Computed values

crystal & symmetry & case & functional & result \\
\hline
MgZnO2 & Pmc21 & Mo on Zn's site, an ordered alloy & r2SCAN & closest molybdenum–oxygen distance, charge state +4 1.80 angstrom; off-centre displacement of the Mo atom at charge +4 0.24 angstrom; closest molybdenum–oxygen distance, charge state +3 1.80 angstrom; off-centre displacement of the Mo atom at charge +3 0.28 angstrom; closest molybdenum–oxygen distance, charge state +2 1.93 angstrom; off-centre displacement of the Mo atom at charge +2 0.29 angstrom \\
monoclinic O$_2$Zr & - & molybdenum interstitial & DD-RSH-CAM & closest molybdenum–oxygen distance, charge state -1 2.10 angstrom; closest molybdenum–oxygen distance, charge state -2 2.14 angstrom \\
tetragonal PbTiO3 & P4mm & interstitial Mo & DD-RSH-CAM & closest molybdenum–oxygen distance, charge state +1 2.06 angstrom; closest molybdenum–oxygen distance, charge state 0 2.06 angstrom \\